Calculated properties

trigonal Cd3HgMg2S3Te3 (space group P31m) was studied in LDA, where its aggregate shear-wave velocity VS equals 1.674 km/s and its θD^el equals 185.5 K.